| Formula | Space group | Theory | Theoretical band gap [eV] |
|---|---|---|---|
| La₂NiGaO₆ | P2₁/c | r²SCAN+U | 0.30 |
| Na3CeZr2Te6 | C2/m | HSE06 | 0.00 |
| CoMnPtO₆ | P3̄1c | r²SCAN+U | 0.00 |
| Na3Pu2SbTe6 | C2/m | HSE06 | 1.90 |
| MgPdF₆ | P3̄1c | HSE06 | 4.09 |
| Ca₂Pd₃Ge₂ | Pmma | r2SCAN | 0.00 |
| V2S3 | P-1 | HSE06 | 0.71 |
| NaSi₂N₃ | Cmc2₁ | GW (G0W0 from r²SCAN) | 6.56 |